interstitial F at the (211) twin boundary in θ-CuAl2, 1.36 solute atoms per nm² by PBEsol (remark: not checked against measurements; may include another fault beside the boundary) => most-stable-site segregation energy, bulk CuAl2 same-site reference, negative when bound -0.43 eV